Computed values

Formula; Space group; System; Theory; Remark; Result
trigonal Tl5In3Te4; P3m1, trigonal; -; mBEEF; doubtful: it includes the strain energy of another functional's geometry; formation energy -0.27 eV/atom
Mg3HfZr12; P4/mmm; neutral Hf-on-Mg antisite (site 2 of 2), 32-atom cell; DFT (PBEsol); -; D(E) averaged from about 0.4 eV below to about 0.4 eV above E_F 1.171 states/eV per atom
tetragonal RuCuAl3; I4mm, tetragonal; neutral interstitial O atom, simulation box of 25 atoms; DFT (r2SCAN); -; largest displacement magnitude among host-lattice atoms 0.539 Å
rhombohedral In5As2Sb3 (11-20); R-3m, rhombohedral; 4.1 Å thick film; DFT (PBEsol); -; "average nearest-neighbor distance 2.682 Å; slab thickness d between the centres of the outermost atoms 3.590 Å; minimum atomic pair distance r_min 2.587 Å"
hexagonal SrPtGa; P-6m2, hexagonal; neutral missing Ga atom, simulation box of 24 atoms; DFT (PBEsol); -; D(E) averaged from about 0.4 eV below to about 0.4 eV above E_F 0.571 states/eV per atom
cubic Cu5ZnO8; F-43m, cubic; neutral Zn-on-Cu antisite (4-fold site), simulation box of 28 atoms; DFT (PBEsol); -; "D(E) averaged from about 0.4 eV below to about 0.4 eV above E_F 0.620 states/eV per atom; spin polarisation in the vicinity of the Fermi level 21.25 %; total spin magnetic moment of the cell 12.58 μB; largest on-site spin moment 0.773 μB"
triclinic Zr2Sc16As6P9S3; P-1, triclinic; middle pair; r2SCAN+SOC; doubtful: it includes the strain energy of another functional's geometry; energy change ΔE on forming the pair from isolated defects -0.032 eV
hexagonal Cd3SSe2 (10-10); P6_3mc, hexagonal; 7.3 Å thick film; DFT-LDA; -; calculated energy band gap 1.29 eV
hexagonal MgPt2Ga; P6_3/mmc, hexagonal; -; HISS; -; D(E) averaged from about 0.2 eV below to about 0.2 eV above E_F 0.257 states/eV per atom
tetragonal HfZr2CN2; I4/mmm, tetragonal; -; DFT (r2SCAN); -; calculated energy band gap 0.00 eV
L12 TiAl3; Pm-3m; Nb substituting for Ti, 1 in 8; hybrid DFT (HSE06); -; ΔE_sub 0.36 eV
orthorhombic MgPd2 (001); Pnma, orthorhombic; 8.1 Å thick film; PET-OMat-S (machine-learned potential); -; surface energy 1.28 J/m^2